Calculated properties

* Cd5SeS4 (space group R3m), at 300 K: r2SCAN+rVV10 frequency below which phonons contribute 50% of κ_L in 100 nm grains 46 cm-1, frequency below which phonons contribute 90% of κ_L in 100 nm grains 109 cm-1
* CaNiIn2 (space group Cmcm): DFT (r2SCAN) unscreened plasma frequency 4.6 eV, square root of the mean-square Fermi velocity 0.62 ×10⁶ m/s, ω_log 12 meV, α²F(ω)/ω-weighted RMS phonon energy 15 meV, product λ⟨ω²⟩ of electron-phonon coupling strength and mean-square phonon energy 60 meV², phonon energy at which the cumulative electron-phonon coupling λ(ω) reaches half its total 13 meV
* monoclinic CuCdGaS3 (space group Cm, monoclinic), n-type conduction: r2SCAN + spin-orbit coupling (remark: The undoped crystal's own electrons and holes change the coefficient by 10 μV/K or more up to 10¹⁸ per cm³ at 900 K, and the second set's often at heavier doping and lower temperature too. Those values hang on the gap, and on giving electrons and holes the same relaxation time. r2SCAN usually makes a gap too narrow. HSE06 gives these bands a gap of 1.42 eV) 900 K Seebeck coefficient when doped to 1e+18 carriers per cubic centimeter -244 μV/K, 900 K Seebeck coefficient when doped to 1e+19 carriers per cubic centimeter -213 μV/K, 900 K Seebeck coefficient when doped to 1e+20 carriers per cubic centimeter -87 μV/K
* Tutton salt Rb2Mn(SO4)2·6H2O: r2SCAN+U RMS atomic displacement (O, a axis, 298 K) 0.170 Å, u_rms(O) along b at 298 K 0.166 Å, 298 K rms displacement ⟨u_c²⟩^(1/2) of oxygen atoms 0.168 Å
* monoclinic RbGdW2O8 (space group C2/c, monoclinic), T/K = 300: DFT (r2SCAN) frequency at 50% cumulative lattice thermal conductivity 52 cm-1, frequency at 90% cumulative lattice thermal conductivity 298 cm-1
* triclinic Ag3Zr2F14 (space group P-1, triclinic): DFT (r2SCAN) maximum phonon wavenumber 636 cm-1, maximum longitudinal phonon frequency at the Gamma point 636 cm-1, average phonon frequency 250 cm-1, Debye temperature θ_D from the average phonon frequency 479 K, largest phonon DOS gap 0 cm-1, ZPVE 46.5 meV/atom
* monoclinic ZrTeO5 (space group C2/c, monoclinic), p-type carriers: HSE06 + spin-orbit coupling 900 K Seebeck coefficient when doped to 1e+18 carriers per cubic centimeter 752 μV/K, 900 K Seebeck coefficient when doped to 1e+19 carriers per cubic centimeter 554 μV/K, 900 K Seebeck coefficient when doped to 1e+20 carriers per cubic centimeter 358 μV/K, 900 K Seebeck coefficient when doped to 1e+21 carriers per cubic centimeter 179 μV/K
* cubic ordered Sr0.75Ca0.25O (space group Pm-3m, cubic), p-type carriers: r2SCAN + spin-orbit coupling 300 K Seebeck coefficient when doped to 1e+18 carriers per cubic centimeter 693 μV/K, 300 K Seebeck coefficient when doped to 1e+19 carriers per cubic centimeter 496 μV/K, 300 K Seebeck coefficient when doped to 1e+20 carriers per cubic centimeter 307 μV/K, 300 K Seebeck coefficient when doped to 1e+21 carriers per cubic centimeter 156 μV/K